H-containing amorphous SiBCN (8 at.% H, simulated as Si28B24N54C8H10), reaction B-N + HBr → B-Br + H-N of one molecule with one B-N bond, single typical site: bond length 1.44 Å, B under attack with 2 N and 1 C neighbors, departing N with 1 H and 2 B neighbors at 104° and 114° to the bond by r²SCAN+rVV10 (remark: this method missed its lab check on reaction energies; the glass is a bond-switching model; this glass's gap and easiest reactions may be those of defects; the molecule splits at another bond first) → ΔG of reaction at 25 °C, 1 bar per gas -0.08 eV, ΔG of reaction at 400 °C, 1 bar per gas 0.49 eV, ΔG of reaction at 900 °C, 1 bar per gas 1.23 eV
hydrogen-terminated silicon (110) with one Si-H bond per top-layer atom, etch step (*Si)(*SiH)2Si• + C2F6(g) → (*Si)(*SiH)2SiF + CF3(CF2)(g) (the dangling bond taking F from C2F6), cell area 1.25 nm² by r²SCAN+rVV10 → length of the newly formed Si–F bond in the product 1.62 angstrom
Cl at the Ru(0001)/Ti(0001) coincidence interface, area per solute 1.01 nm², surface cell ratio 16:13, relative rotation 13.9°, residual Ti strain 2.2% / 2.2% by RPBE (remark: the same calculation in r2SCAN missed its lab check; an idealized interface, with no sites tried inside the Ti; a lower structure may exist; a lower, rearranged form isn't counted; the conductor would break within itself first) → Rice-Wang change in work of separation per solute atom, solute on the Ti fracture surface (negative if embrittling) -5.65 eV
freestanding (01-12)-oriented α-Al2O3 (corundum structure, R-3c) film 8 cation layers thick, indexed with a = 4.8 Å, b = 4.8 Å, c = 13.0 Å, 1 × (O → 2 Cl) per 24 Å² surface cell on each side by one-shot HSE06 on r²SCAN+rVV10 orbitals and geometries (remark: not checked against measurements; the k-mesh can miss a band edge) → average bulk-based EA of the two surfaces 1.79 eV
TiN(111) with a complete NH monolayer at the would-be N positions, Al atom (bonded to 3 C, and to N of the surface) of intact adsorbed AlEt3, θ = 1.08 nm⁻² by r²SCAN on r²SCAN+rVV10 geometries (remark: an idealized termination) → Bader atomic charge q(Al) in the electronic ground state 2.29 e
amorphous In-Ga oxide (In:Ga = 1:1), O atom (bonded to 3 Ga at 1.82 to 2.10 Å), defect-free, quenched sample 6 by r²SCAN with semicore states (remark: such values missed their lab check; a learned potential made the glass) → NQCC C_Q for ¹⁷O 5.18 MHz
bare m-ZrO2(001) surface, surface Zr atom (bonded to 4 O, and to 2 O of the adsorbate; 0.8 Å below the adsorbate-free surface's top heavy atom) beside reacted acetylacetone (enol) (split into C5H7O2 (on Zr) and H (on O)), θ = 0.93 nm⁻² by r²SCAN ΔSCF on r²SCAN+rVV10 geometries (remark: its lab check passed, but had no case like this; the surface is metastable, as it has a lower form; other products may be lower; less sure for a transition metal in a compound) → binding energy offset of the zirconium 3d5/2 photoemission peak from the substrate's own peak -0.03 eV, Zr 3d5/2 initial-state shift vs. the substrate line -0.22 eV, final-state (screening) contribution to the Zr 3d5/2 binding energy shift from the substrate line 0.19 eV
CuAu-type In0.5Ga0.5As, Br_i, chemically ordered alloy, most stable configuration on the diffusion path by DFT-HSE06 (remark: not checked against measurements) → relaxation volume (charge state -1, electron reservoir at the VBM) 26.5 Å^3, trace of the relaxation volume tensor for q = -1, E_F at the CBM 9.9 Å^3
hydroxylated m-HfO2 ((-111)) with surface densities of 2.3 terminal OH, 2.3 bridging OH and 2.3 H2O per nm², reaction O-H* + Ti(OiPr)4 → O-Ti(OiPr)3* + iPrOH (first ligand exchange), 1.31 nm² supercell by transition-state theory on r²SCAN+rVV10 (remark: this method missed its lab check on barriers; a higher saddle may lie on the way) → log10[k(100 °C)/s⁻¹], starting from the adsorbed state 4.3, log10[k(200 °C)/s⁻¹], starting from the adsorbed state 6.1, log10[k(300 °C)/s⁻¹], starting from the adsorbed state 7.3, log10[k(400 °C)/s⁻¹], starting from the adsorbed state 8.1
reaction MeCpH* → (MeCp)* + H* on Hf/N-terminated HfN(100), MeCpH: 1-methylcyclopentadiene by optB88-vdW//rev-vdW-DF2 (remark: not checked against measurements) → Δ_rE for separately adsorbed species -0.65 eV
clean NiSi(010) (Pnma setting, b the shortest axis), N atom (bonded to 2 C and Ta, and to Si of the surface) of intact adsorbed Ta(NtBu)(NEt2)3, θ = 0.44 nm⁻² by RPBE ΔSCF on r²SCAN+rVV10 geometries (remark: not checked against measurements; the thin slab distorts; the surface is metastable, as it has a lower form) → core-level N 1s binding-energy shift (relative to N bonded to 2 C and Ta in gaseous Ta(NtBu)(NEt2)3, after adding the adsorbate-free surface's work function) 1.05 eV
hydrogen-terminated germanium (110) with one Ge-H bond per top-layer atom, etch step F2(g) → F (on a further Ge) + F (on a further H), with the surface's Ge-Ge and Ge-H parted, which frees HF, with the surface's Ge-Ge formed (the first reaction of F2 near the Ge-Ge back bond of (*Ge)(*GeH)GeF2; once the site has reacted with 1 HF), cell area 1.36 nm² by rev-vdW-DF2//r²SCAN+rVV10 (remark: r2SCAN+rVV10 missed its lab check on barriers; another bond may react more easily; the saddle may be that of another motion) → activation energy E_a with respect to the adsorbed reactant state -0.01 eV, transition state energy E_TS referenced to the free reactants -0.13 eV, backward activation energy E_a,b 5.42 eV, largest energy rise from any state to a later one on the reaction profile (overall barrier) 0.00 eV